Calculated properties

ordered Sn0.25Si0.75O2 (space group P3m1) by HSE06@PBE => computed bandgap 5.23 eV
In2AlP2As (space group P3m1) by GW (G₀W₀@LDA) => computed bandgap 0.88 eV
YTiCoNi (space group Pmc21) by PBE => computed bandgap 0.00 eV
Cs2PbSnBr6 (space group Fm-3m), -0.8% strain applied along the [001] axis by HSE06@PBE => computed bandgap 1.44 eV
1T-HfSe2, [11-20]–[0001] shear strain: +1.5% by r²SCAN+rVV10 => computed bandgap 0.79 eV; vs experiment: unstrained HfSe2 (P-3m1): band gap 1.1 eV
ordered Ge2.5Si0.5N4 (space group Pm) by HSE06@PBE => computed bandgap 4.01 eV
PbZrO3 (space group P4mm) by HSE06 => computed bandgap 3.19 eV
Ba2InSbS5 (space group Cmc21) by HSE06@PBE => computed bandgap 1.82 eV
Ga2AlP3 (space group P3m1), +1% strain applied along the [0001] axis by PBEsol => computed bandgap 1.42 eV
α-GeTe, +1.5% biaxial strain in (0001), no Poisson relaxation by HSE06@PBE => computed bandgap 0.80 eV; vs experiment: unstrained GeTe (R3m): optical gap 0.8 eV (crystalline, approximate absorption edge, probably Burstein-shifted above the true gap)
ordered Ge1.5Si1.5N4 (space group Imm2), (001) biaxial strain, ε = -2.25% by PBE0@PBE => computed bandgap 4.01 eV
BiFeO3 (space group R3c), alternating spin-up and spin-down (0001) planes by PBEsol => computed bandgap 0.89 eV
Pb2HfSnO6 (space group P4/mmm) by HSE06@PBE => computed bandgap 3.59 eV
KNbO3 (space group Pm-3m) by HSE03 => computed bandgap 2.50 eV
InCuO (space group Cmme), under 6 GPa pressure by r2SCAN => computed bandgap 0.00 eV
LaPb2TaO6 (space group Pmm2) by HSE06@PBE => computed bandgap 3.00 eV